Calculated properties

Crystal & Case & Theory & Remark & Result \\
\hline
(111) surface of silicon with one H atop every top-layer Si atom & etch step (*Si)SiF3 + HF(g) → *SiH + SiF4(g) (HF breaking the last Si-Si back bond), cell area 1.15 nm² & rev-vdW-DF2//r2SCAN+rVV10 & not checked against measurements & adsorption energy before reaction (negative if bound) -0.20 eV; energy of reaction between the separated reactants and the separated products -1.09 eV; ΔE_rxn (separated reactants → adsorbed products, before desorption) -1.19 eV; energy to desorb the gaseous product 0.10 eV \\
H-covered Ge(110) & reaction Si3H8(g) + H* → SiH3* + Si2H6(g) (exchange with a surface group; the two bonds swap partners) at a surface Ge atom, 1.36 nm² cell & r2SCAN+rVV10 & not checked against measurements & adsorption energy before reaction (negative if bound) -0.34 eV; E(separated products) − E(separated reactants) -0.28 eV; ΔE_rxn from the separated reactants to the adsorbed products, prior to desorption -0.55 eV; desorption energy of the volatile product 0.27 eV \\
a-SiO2 surface, OH coverage 4.1 nm⁻² & reaction O-SiHCl2* + H2O → O-SiHCl(OH)* + HCl (co-reactant's ligand exchange; following O-H* + SiHCl3 → O-SiHCl2* + HCl; the grafted Si is bonded to one O of the surface), surface supercell of 1.45 nm² & ωB97M-V//r2SCAN+rVV10 & not checked against measurements; one patch of a glass that a learned potential made & adsorption energy before reaction (negative if bound) -0.52 eV; E(separated products) − E(separated reactants) -0.22 eV; energy of the separated products relative to the separated reactants, at the best site found -0.27 eV; ΔE_rxn from the separated reactants to the adsorbed products, prior to desorption -0.56 eV; desorption energy of the volatile product 0.35 eV \\
clean Si0.5Ge0.5(001)-2×1, strained to the lattice of Si (−2.0%) & reaction SiH4(g) → SiH3* + H* (dissociative adsorption) at the two atoms of one dimer (bare Si and bare Si), 2.36 nm² cell & rev-vdW-DF2//r2SCAN+rVV10 & not checked against measurements; one random arrangement of the alloy & adsorption energy before reaction (negative if bound) -0.43 eV; energy change on going from the separated reactants to the product -1.90 eV \\